DFT results

- SnHfO4 (P-4m2): GW (G0W0 from LDA) computed electronic band gap 3.11 eV
- Sc3BSn (Pm-3m), with the lattice vectors of Sc3BPb: GGA-PBE mean nearest-neighbour distance 2.537 angstrom, mean Sn-site bond distance (CN = 12) 3.314 angstrom
- Hf3Sr2BaO9 (P-3m1): MACE-MPA-0 (machine-learned potential) (remark: without LO-TO splitting) ω_max(Γ) 790 cm^-1
- Al7P6As (R3m): GGA-PBEsol CBM effective mass 0.32 m₀
- PdBeF6 (R-3): GGA-PBE (remark: doubtful) CBM effective mass 3.46 m₀
- TiSi2O6 (C222), on the lattice of SnSi2O6: GGA-PBE CBM effective mass 2.89 m₀
- sodium yttrium fluoride (R-3m), external pressure of 2.5 GPa: DFT-LDA atomic volume 12.4 Å³ per atom
- Sn2CuCo (P-3m1), (11-20) in-plane biaxial strain of -1%: WC near-Fermi-level density of states (DOS, window half-width ≈ 0.2 eV) 0.638 states/eV per atom, average band velocity magnitude at EF 5.450 10⁵ m/s
- Al5Pt3Co2 (Cmmm): GGA-PBE (remark: doubtful: it includes the strain energy of another functional's geometry) enthalpy of formation -0.76 eV/atom
- TaSe2 (P63/mmc): LDA (VWN) near-Fermi-level density of states (DOS, window half-width ≈ 0.2 eV) 0.789 states/eV per atom
- SnSi2O6 (C2), -2% uniaxial strain parallel to [001]: GGA-PBEsol a-axis length 9.306 angstrom, cell length b 4.866 angstrom, c-axis length 5.573 angstrom, density ρ 3.565 g/cm^3, mean nearest-neighbour distance 1.661 angstrom, smallest first-neighbour distance of silicon 1.621 angstrom
- potassium tetrachloropalladate (P4/mmm): TPSS (remark: doubtful: it includes the strain energy of another functional's geometry) enthalpy of formation -1.38 eV/atom [measured: formation enthalpy = -1082 kJ/mol (298 K)]
- Mo2WNbSe8 (P-6m2), -0.75% uniaxial strain parallel to [1-100]: GFN1-xTB (tight binding) (remark: doubtful: it relaxed to a cell whose proportions differ from the given one's by over 8%) atomic volume 18.9 Å³ per atom
- Pd2GeSi (P21/m), +1.5% uniaxial strain along [010]: GGA-PBE near-Fermi-level density of states (DOS, window half-width ≈ 0.2 eV) 0.276 states/eV per atom
- Fe2SrP4O14 (P-1), opposite spins on successive (001) layers: r²SCAN (remark: doubtful: it includes the strain energy of another functional's geometry) energy relative to the ferromagnetically initialized state -22.03 meV per Fe atom
- In3Co4Au (P-6m2), external pressure of 7.5 GPa: MACE-MPA-0 (machine-learned potential) atomic volume 16.1 Å³ per atom
- ordered W0.5Mo0.5Se3 (P4mm): r²SCAN atomic volume 34.8 Å³ per atom
- ordered In1.5Al1.5N2Sb (P3m1): rev-vdW-DF2 a-axis length 3.215 angstrom, c-axis length 23.31 angstrom, density ρ 5.769 g/cm^3, mean nearest-neighbour distance 2.219 angstrom
- Hf4C3Si (P63/mmc): PET-MAD-S 1.6 (machine-learned potential) compression modulus 184 GPa
- ordered Sn0.3125Ge0.6875 (Pm), (001) in-plane biaxial strain of -0.8%: GGA-PBEsol atomic volume 26.1 Å³ per atom
- NiCsAs2Te7 (C2): vdW-DF-C09 (remark: doubtful: it includes the strain energy of another functional's geometry) enthalpy of formation 0.00 eV/atom
- ordered TaW0.25Mo0.75N2 (C2/m), (010) in-plane biaxial strain of +0.75%: r²SCAN distance from Mo to its farthest first-shell neighbor 2.233 angstrom, ε⊥ (normal to the (010) plane) -0.579 %
- Fe2PtPd (I4/mmm): r²SCAN magnetic moment 1.80 μ_B/atom
- GeBiInTe4, nanosheet, uniaxially strained by +2.4% along a shortest lattice vector, transverse dimensions unchanged: GGA-PBE (remark: doubtful) E_vac − E_VBM 5.23 eV